Calculated properties

## ZrNiGa2 (I4mm)
r2SCAN results
modulus of rigidity: 79.6 GPa
elastic modulus (E): 201 GPa
Poisson ratio (ν): 0.27
volumetric mass density: 7.87 g/cm³
bulk modulus: 143 GPa
A$_{U}$: 0.19

## Tl2YBiS4 (P2/m)
r²SCAN+rVV10 results
ΔE$_{f}$: -1.12 eV/atom

## titanium ditelluride (TiTe$_{2}$) (#166)
r²SCAN+rVV10 results
ΔE$_{f}$: -0.82 eV/atom
experimental value: TiTe2 (P-3m1): formation enthalpy = -50.9 kcal/mol

## La$_{3}$Ir$_{2}$B$_{2}$N$_{3}$ (#139)
r2SCAN results
modulus of rigidity: 75.3 GPa
elastic modulus (E): 198 GPa
Poisson ratio (ν): 0.31
volumetric mass density: 9.49 g/cm³
bulk modulus: 175 GPa
A$_{U}$: 0.27

## C14H14N2O4Zn (P-1)
r²SCAN with spin–orbit coupling results
VB spin splitting: 0.00 meV
α (VB spin splitting): 0.00 eV Å
SOC-induced conduction-band spin splitting: 0.00 meV
spin-splitting strength α in the conduction band: 0.00 eV Å

## La$_{2}$IrZn$_{2}$ (#12)
r2SCAN results
imaginary dielectric function ε$_{2}$ (interband only) at 3 eV: 13
imaginary dielectric function ε$_{2}$ (interband only) at 5 eV: 6.7

## Na5PuO4 (C2/m)
r²SCAN shifted to the HSE06 gap results
static refractive index n(0): 2.59
ε$_{∞}$: 6.73
refractive index at 589 nm: 1.28
static electronic birefringence: 1.030
double refraction for 589 nm light: 0.701
E$_{onset}$ (direct absorption, α = 1/μm): 0.71 eV

## LiVO$_{2}$ (#12)
r²SCAN+U shifted to the HSE06 gap results
refractive index at 589 nm at 9° to the c axis: 1.96
refractive index n for 589 nm light polarised nearly normal to the b–c plane: 2.17
n (E ∥ b, λ = 589 nm): 2.61

## Y$_{3}$RhPt$_{2}$In$_{2}$Ge (#38)
r2SCAN results
EFG tensor eigenvalue V$_{zz}$ for Ge: -4.15 ×10²¹ V/m²
EFG asymmetry parameter η at the Ge site: 0.50
modulus of the germanium nuclear quadrupole coupling e²Qq/h: 19.7 MHz
max. NQR freq. (Ge): 3.21 MHz

## BaPd$_{4}$As$_{6}$ (#15)
r2SCAN results
density of electronic states at ε$_{F}$: 0.013 per eV per atom

## Eu2Ta2O7Cl2 (C2/m)
r2SCAN results
mean Bader atomic volume of europium: 14.9 Å^3
mean Bader atomic volume of tantalum: 9.3 Å^3
mean Bader atomic volume of oxygen: 12.9 Å^3
mean Bader atomic volume of chlorine: 24.8 Å^3

## PbFe2(P2O7)2 (P-1)
r²SCAN+U results
mean net atomic charge of Pb from Bader analysis: 1.57 e
mean net atomic charge of Fe from Bader analysis: 2.08 e
mean net atomic charge of P from Bader analysis: 3.89 e
mean net atomic charge of O from Bader analysis: -1.52 e

## PbY$_{2}$I$_{2}$ (#164)
HSE06 results
calculated lowest direct bandgap: 0.92 eV
calculated E$_{g}$^SOC: 0.00 eV

## Ho$_{2}$(CO$_{3}$)(OH)$_{4}$ (#14)
r²SCAN+rVV10 results
per-atom electron population of the occupied Ho(5d) states: 1.2
Ho 5d-band center vs. VBM (occupied states): -2.87 eV
per-atom electron population of the occupied H(1s) states: 0.3
H 1s-band center vs. VBM (occupied states): -5.08 eV
per-atom electron population of the occupied C(2p) states: 1.4
C 2p-band center vs. VBM (occupied states): -5.67 eV

## AuP (#74)
r2SCAN results
hole effective mass along b: 0.19 m0
hole effective mass along the c axis: 0.37 m0
hole effective mass along a: 3.4 m0

## Ca$_{3}$Cu$_{2}$Zn$_{4}$ (#12)
r2SCAN results
imaginary dielectric function ε$_{2}$ (interband only) at 0.5 eV: 101
imaginary dielectric function ε$_{2}$ (interband only) at 0.75 eV: 48
imaginary dielectric function ε$_{2}$ (interband only) at 1 eV: 27
imaginary dielectric function ε$_{2}$ (interband only) at 1.25 eV: 21
imaginary dielectric function ε$_{2}$ (interband only) at 1.5 eV: 19
imaginary dielectric function ε$_{2}$ (interband only) at 2 eV: 11